{"compound": "amorphous Si4O5N2", "system": "reaction Si-O + H2O → Si-OH + H-O of one molecule with one Si-O bond, lowest found in a search over such bonds", "method": "r2SCAN on r2SCAN+rVV10 geometries", "remark": "barely checked against measurements; a learned potential made the glass; probably about 0.2 eV too low, to judge by coupled cluster on molecules", "transition state energy ETS (referenced to the free gas and pristine glass) [eV]": 0.17}
{"compound": "amorphous Al2O3 with 7.2 OH per nm²", "system": "reaction O-H* + MoO2Br2 → O-MoO2Br* + HBr, 1.11 nm² cell", "method": "r2SCAN+rVV10", "remark": "this method missed its lab check on barriers; one patch of a glass that a learned potential made; other bonds change too; the slab has a lower form", "saddle-point energy relative to the isolated reactants [eV]": -1.02}
{"compound": "a-SiO2 slab with 4.1 surface OH per nm²", "system": "reaction O-H* + HfCp(NMe2)3 → O-Hf(C5H5)(NMe2)2* + HNMe2 (HfCp(NMe2)3 = (cyclopentadienyl)tris(dimethylamido)hafnium) at a full inhibitor layer of bis(dimethylamino)dimethylsilane (bound by SiMe2(NMe2)2 + H* → SiC4H12N* + C2H7N; 2.1 per nm²), less one molecule per cell,, in-plane cell area 1.45 nm²", "method": "HSE06-D3(BJ)//r2SCAN+rVV10", "remark": "not checked against measurements; one patch of a glass that a learned potential made; the reference layer relaxed to a lower form; the slab has a lower form", "saddle-point energy relative to the isolated reactants [eV]": -0.81, "barrier height measured from the adsorbed state [eV]": 0.14, "ETS(inhibited) − ETS(uninhibited), each at its best site [eV]": 0.85, "final-state energy with products adsorbed, relative to reactants at infinite separation [eV]": -1.92, "reaction energy between isolated reactants and isolated products [eV]": -1.53}
{"compound": "Si(100)-(2×1):H with one H per dimer atom", "system": "reaction [C4H9O3P]H* + MoO2Cl2 → [C4H9O3P]MoO2Cl* + HCl at a full inhibitor layer of butylphosphonic acid (bound by BuPO3H2 + H* → PC4H10O3* + H2; 5.1 per nm²), in-plane cell area 1.18 nm²", "method": "HSE06-D3(BJ)//r2SCAN+rVV10", "remark": "not checked against measurements; from a constrained structure, not a true saddle; the products lie above the transition state", "saddle-point energy relative to the isolated reactants [eV]": 1.03}
{"compound": "bare Mo(110)", "system": "reaction HfCl4 → HfCl3* + Cl* at a full inhibitor layer of butanal (bound by butanal → C4H7O* + ½ H2; 5.9 per nm²), 1.54 nm² cell", "method": "rev-vdW-DF2//r2SCAN+rVV10", "remark": "not checked against measurements; includes a rearrangement of the surface; the top may be a constrained point on the way into the layer", "saddle-point energy relative to the isolated reactants [eV]": 0.53, "ETS(inhibited) − ETS(uninhibited), each at its best site [eV]": 3.37}
{"compound": "borophosphosilicate glass with three B and two P to 14 Si (modelled as Si28B6P4O75)", "system": "reaction P-O + NH3 → P-NH2 + H-O of one molecule with one P-O bond, at one 1.58 Å bond picked as typical, with the attacked P bonded to 4 O, and the leaving O to 1 B and 1 P at an angle of 140° to the bond", "method": "rev-vdW-DF2 on r2SCAN+rVV10 geometries", "remark": "barely checked against measurements; the glass is a bond-switching model; other bonds change too; probably about 0.2 eV too low, to judge by coupled cluster on molecules", "transition state energy ETS (referenced to the free gas and pristine glass) [eV]": 1.57}
{"compound": "bare TiN(100)", "system": "reaction Ru(EtCp)2 → C14H17Ru* + H* (by C-H scission, on the surface's metal atoms; Ru(EtCp)2 = bis(ethylcyclopentadienyl)ruthenium) at a full inhibitor layer of hexanethiol (bound by HexSH → C6H13S* + ½ H2; 5.6 per nm²), 1.78 nm² cell", "method": "optB88-vdW//r2SCAN+rVV10", "remark": "not checked against measurements; from a constrained structure, not a true saddle", "saddle-point energy relative to the isolated reactants [eV]": 6.47, "ETS(inhibited) − ETS(uninhibited), each at its best site [eV]": 6.25}
{"compound": "hydrogenated amorphous silicon nitride (SiN:H) with 20% H (modelled as Si44N62H26)", "system": "reaction Si-H + H2S → Si-SH + H2 of one molecule with one Si-H bond, at one 1.47 Å bond picked as typical, with the attacked Si bonded to 1 H and 3 N, and the leaving H to 1 Si", "method": "PBE0-D3(BJ) on r2SCAN+rVV10 geometries", "remark": "barely checked against measurements; the glass is a bond-switching model; other bonds change too; probably about 0.2 eV too low, to judge by coupled cluster on molecules; leaves out any barrier to the bond's final parting", "transition state energy ETS (referenced to the free gas and pristine glass) [eV]": 1.83, "activation energy relative to the molecule's lowest-energy state next to the bond [eV]": 1.71}
{"compound": "bare Cu(111)", "system": "reaction [C6H13S]* + HfCp(NMe2)3 → NMe2* + [C6H13S]Hf(C5H5)(NMe2)2 (HfCp(NMe2)3 = (cyclopentadienyl)tris(dimethylamido)hafnium) at a full inhibitor layer of hexanethiol (bound by HexSH → C6H13S* + ½ H2; 6.1 per nm²), 1.48 nm² cell", "method": "optB88-vdW//r2SCAN+rVV10", "remark": "not checked against measurements; a structure isn't fully relaxed; a surface atom is drawn up, over an unknown barrier; from a constrained structure, not a true saddle", "saddle-point energy relative to the isolated reactants [eV]": 2.48, "barrier height measured from the adsorbed state [eV]": 3.14}
{"compound": "clean tungsten (110) surface", "system": "reaction MoOCl4 → MoOCl3* + Cl* at a full inhibitor layer of acetic acid (bound by AcOH → C2H3O2* + ½ H2; 7.4 per nm²), less one molecule per cell,, in-plane cell area 1.48 nm²", "method": "r2SCAN+rVV10", "remark": "not checked against measurements; the inhibitors move aside, over an unknown barrier; the top may be a constrained point on the way into the layer", "saddle-point energy relative to the isolated reactants [eV]": -1.05}
{"compound": "a-HfO2 slab with 6.7 surface OH per nm²", "system": "reaction O-H* + HfCpCl3 → O-HfCl3* + CpH (HfCpCl3 = trichloro(cyclopentadienyl)hafnium) at a full inhibitor layer of bis(dimethylamino)dimethylsilane (bound by SiMe2(NMe2)2 + H* → SiC4H12N* + C2H7N; 1.7 per nm²), in-plane cell area 1.19 nm²", "method": "rev-vdW-DF2//r2SCAN+rVV10", "remark": "not checked against measurements; one patch of a glass that a learned potential made", "saddle-point energy relative to the isolated reactants [eV]": 0.93, "barrier height measured from the adsorbed state [eV]": 1.42, "ETS(inhibited) − ETS(uninhibited), each at its best site [eV]": 1.84, "final-state energy with products adsorbed, relative to reactants at infinite separation [eV]": -0.58, "reaction energy between isolated reactants and isolated products [eV]": -0.09}
{"compound": "a-InGaZnO4 slab with 6.9 surface OH per nm²", "system": "reaction HfCl4 → HfCl3* + Cl* at a full inhibitor layer of (dimethylamino)trimethylsilane (bound by SiMe3(NMe2) + H* → SiC3H9* + C2H7N; 3.4 per nm²), in-plane cell area 1.16 nm²", "method": "optB88-vdW//r2SCAN+rVV10", "remark": "not checked against measurements; from a constrained structure, not a true saddle; one patch of a glass that a learned potential made; the slab has a lower form", "saddle-point energy relative to the isolated reactants [eV]": 1.01, "barrier height measured from the adsorbed state [eV]": 1.50, "ETS(inhibited) − ETS(uninhibited), each at its best site [eV]": 2.70}
{"compound": "hydroxylated ZrO2(-111) in the monoclinic phase, with 4.5 bridging OH/nm²", "system": "reaction HfCpCl3 → Hf(C5H5)Cl2* + Cl* (HfCpCl3 = trichloro(cyclopentadienyl)hafnium), in-plane cell area 1.33 nm²", "method": "optB88-vdW//r2SCAN+rVV10", "remark": "r2SCAN+rVV10 missed its lab check on barriers", "saddle-point energy relative to the isolated reactants [eV]": -1.95}
{"compound": "amorphous Si3N4 with surface densities of 4.3 NH2 and 4.3 NH per nm²", "system": "reaction Mo(C6H6)2 → Mo(C6H6)* + C6H6 at a full inhibitor layer of acetylacetone (enol) (bound by Hacac + NH2* → C5H7O2* + NH3; 3.4 per nm²), less one molecule per cell,, in-plane cell area 1.16 nm²", "method": "r2SCAN+rVV10", "remark": "not checked against measurements; a structure isn't fully relaxed; an unconfirmed saddle; its edge-sharing tetrahedra may be unusually reactive; one patch of a glass that a learned potential made; the slab has a lower form", "saddle-point energy relative to the isolated reactants [eV]": 1.76, "ETS(inhibited) − ETS(uninhibited), each at its best site [eV]": 0.49}
{"compound": "amorphous GeO2", "system": "reaction Ge-O + HF → Ge-F + H-O of one molecule with one Ge-O bond, at one 1.76 Å bond picked as typical, with the attacked Ge bonded to O at 1.74, O at 1.76, O at 1.76 and O at 1.77 Å, and the leaving O to 2 Ge at an angle of 126° to the bond", "method": "r2SCAN+rVV10", "remark": "barely checked against measurements; a learned potential made the glass; probably about 0.2 eV too low, to judge by coupled cluster on molecules; the attacked bond doesn't fully break", "transition state energy ETS (referenced to the free gas and pristine glass) [eV]": 0.34, "activation energy relative to the molecule's lowest-energy state next to the bond [eV]": 0.84}
{"compound": "Si36O75H6 model of amorphous SiO2 with a 1:6 OH-to-Si ratio", "system": "reaction Si-OH + H2 → Si-H + H2O of one molecule with one Si-OH bond, one representative site: d(Si–O) = 1.62 Å, ∠Si–O–H = 116°, attacked Si neighbors 4 O, leaving O neighbors 1 H + 1 Si", "method": "PBE0-D3(BJ) on r2SCAN+rVV10 geometries", "remark": "barely checked against measurements; the glass is a bond-switching model; probably about 0.2 eV too low, to judge by coupled cluster on molecules", "transition state energy ETS (referenced to the free gas and pristine glass) [eV]": 2.24, "activation energy relative to the molecule's lowest-energy state next to the bond [eV]": 2.13}